We ran HSE on the Ni3CuAl2(1 1 0) surface in P4/mmm, No. 123 (4.1 Å film) and found that its calculated band gap Eg is 0.0 eV.
We ran LDA on the TiVZn4(1 0 1) surface in P4/mmm, No. 123 (10.6 Å film) (remark: doubtful: it includes the strain energy of another functional's geometry) and found that its surface energy γ is 2.1 J m-2.
We ran r²SCAN on a (101)-oriented film of BaRu2As2 (about 8 Å thick (on the ordered crystal's own axes), with Sb for the outermost As) and found that its DOS within ~0.2 eV of EF is 0.859 states/eV per atom.
When TaVO5 in Pnma, No. 62 is calculated with HSE (remark: doubtful: it includes the strain energy of another functional's geometry), the E_form is -2.8 eV per atom.
We ran HSE on the In_Hf defect in HfGeO4 in C2/c, No. 15 (1 in 4) (remark: doubtful: a hybrid seldom loses a moment, so this one has probably kept a false state from its start) and found that its calculated largest gap near EF is 5.338 eV, its calculated occupied-unoccupied gap is 0.000 eV, its net magnetic moment of the simulation cell (spin only) is 0.000 μB and its largest on-site spin moment is 0.000 μB.
We ran GGA-PBEsol on YNbIr2Sb2 in Pmn2_1, No. 31 (remark: without LO-TO splitting) and found that its highest optical phonon frequency at Γ is 247 cm^-1.
When the Ti_Y defect in SrYF5 in C2/c, No. 15 (1 in 4) is calculated with r²SCAN, the calculated largest gap near EF is 4.295 eV and the calculated occupied-unoccupied gap is 1.411 eV.
When the B_Al defect in Sc3InAl2N6 in Pmmm, No. 47 (1 in 8) is calculated with r²SCAN, the length of lattice vector a is 3.092 Å, the cell parameter along the b axis is 4.456 Å, the c-axis length is 9.436 Å, the mean dopant-site bond length (CN = 6) is 2.246 Å and the change in average atomic volume is 1.750 %.
When a (001)-oriented film of EuVO4 (about 11 Å thick, with Se for the outermost O) is calculated with HSEsol (remark: doubtful: the run may have ended in a false, metastable or unconverged electronic or spin state), the electron work function is 5.2 eV.
We ran HSE on YCo4Ni8 in C2/m and found that its DOS within ~0.4 eV of EF is 0.262 states/eV per atom, its spin polarisation near the Fermi level is -12.25 % and its largest on-site spin moment is 2.145 μB.
We ran GGA-PBEsol on HfPt2Au in P4/mmm and found that its B0 is 216 GPa.
We ran r²SCAN on Hf4InN3 in P63/mmc and found that its length of lattice vector a is 3.209 Å and its c-axis length is 25.36 Å.
We ran SevenNet-l3i5 (machine-learned potential) on Sn substituting for Ge (site 7 of 7) in Ge7Si5C2 in R3m (1 in 21) and found that its ΔE_sub is 0.7 eV.
When Fe substituting for Co in NbCoSi in F-43m (1 in 16) is calculated with GGA-PBEsol (remark: doubtful), the net magnetic moment of the simulation cell (spin only) is 0.093 μB and the largest on-site spin moment is 0.048 μB.
When Pt substituting for Zn (6-fold site) in Zn2TiO4 in P4322 (1 in 8) is calculated with HSE, the calculated largest gap near EF is 2.579 eV and the calculated occupied-unoccupied gap is 2.579 eV. As measured, undoped Zn2TiO4 (cubic inverse spinel, Fd-3m) has an optical gap of 3.44 eV (direct Tauc plot, phase assigned within multiphase powder, diffuse reflectance Tauc plot).
When a nanosheet of Hf2ZrSe6 in C2/m, No. 12 (2 layers) is calculated with r2SCAN+rVV10, the electron affinity is 5.1 eV.
We ran r²SCAN on the BaMnP2Se8(10-10) surface in P-3, No. 147 (5.3 Å film) and found that its surface energy γ is 0.3 J m-2.
We ran GGA-PBEsol on the Ru3CuAl2(10-10) surface in P-3m1, No. 164 (3.6 Å film) and found that its DOS within ~0.2 eV of EF is 1.344 states/eV per atom.
When O substituting for F in MgVF6 in R-3 (1 in 24) is calculated with SOGGA, the spin polarisation near the Fermi level is 86.89 %, the net magnetic moment of the simulation cell (spin only) is 3 μB and the largest on-site spin moment is 0.944 μB.
When Nb substituting for Zr (site 2 of 2) in Zr3Ni4Bi2Sb2 in Fmm2 (1 in 9) is calculated with HSE (remark: doubtful: it includes the strain energy of another functional's geometry), the ΔE_sub is 1.8 eV.
When the NiCuAl(0 0 1) surface in Cmcm, No. 63 (3.8 Å film) is calculated with GGA-PBEsol, the electron work function is 4.7 eV.
We ran r²SCAN on RuPt4Pd in P4/mmm, No. 123 and found that its length of lattice vector a is 2.748 Å and its c-axis length is 11.84 Å.
We ran SevenNet-0+D3(BJ) (machine-learned potential) on the neutral H_i defect in TiSiO4 in F-43m, No. 216 (24-atom cell, from the pure elements) and found that its formation energy is 2.0 eV.
We ran LDA on B substituting for C (site 3 of 7) in SiC in Cm (14.3% B) and found that its DOS within ~0.4 eV of EF is 0.133 states/eV per atom.
We ran r²SCAN on the (100) surface of PuSbTe in P4/nmm (6.4 Å film) and found that its DOS within ~0.2 eV of EF is 0.812 states/eV per atom, its spin polarisation near the Fermi level is 51.58 % and its largest on-site spin moment is 4.935 μB.
When NbPtPd4 in Cmmm, No. 65 is calculated with PET-OMat-S (machine-learned potential), the volume is 16 Å³ per atom.
When the VN(1 1 0) surface in I4_1md, No. 109 (5.6 Å film) is calculated with SevenNet-0 (machine-learned potential), the surface energy γ is 2.2 J m-2.
We ran r²SCAN on Mg7CoGe6O21 in P1, No. 1 (far pair) and found that its E_int of the pair (< 0 for attraction) is -0.015 eV.
When Si substituting for Al in CoPtNi2Al4 in I4/mmm (1 in 16) is calculated with GGA-PBEsol, the DOS within ~0.4 eV of EF is 0.514 states/eV per atom, the spin polarisation near the Fermi level is -10.85 %, the net magnetic moment of the simulation cell (spin only) is 2.776 μB and the largest on-site spin moment is 0.581 μB.
When CsCrTe2 in C2/m, No. 12 is calculated with r²SCAN, the magnetic moment per atom is 0.8 μB per atom.
When the neutral V_Fe defect in Fe2Co5Si in Pbam, No. 55 (32-atom cell) is calculated with r²SCAN, the DOS within ~0.4 eV of EF is 0.642 states/eV per atom, the spin polarisation near the Fermi level is -46.88 %, the net magnetic moment of the simulation cell (spin only) is 51.14 μB and the largest on-site spin moment is 3.029 μB.
When the Y3Ir(0 1 0) surface in Pnma, No. 62 (4.6 Å film) is calculated with GGA-PBEsol, the surface energy γ is 1.0 J m-2.